Simulation summary

Compound, Case, Method, Remark, "Log10 of the net rate per site in s⁻¹, ignoring competing reactions (150 °C)", "Log10 of the net rate per site in s⁻¹, ignoring competing reactions (250 °C)", "Log10 of the net rate per site in s⁻¹, ignoring competing reactions (350 °C)"
a-HfO2 (6.7 OH/nm²), "reaction [C5H7O2]* + HfCpCl3 → Cl* + [C5H7O2]Hf(C5H5)Cl2* (HfCpCl3 = trichloro(cyclopentadienyl)hafnium) at a full inhibitor layer of acetylacetone (enol) (bound by Hacac + OH* → C5H7O2* + H2O; 3.3 per nm²), lateral cell area 1.19 nm², under 10 Pa of gas", transition-state theory on rev-vdW-DF2//r2SCAN+rVV10, "not checked against measurements; from a constrained structure, not a true saddle; in the adsorbed product the ligand only bridges to the surface; one patch of a glass that a learned potential made; the product can fall back, so it assumes a further step that takes 1 s; the true top may be higher; with estimated vibrations", -14.3, -14.2, -14.3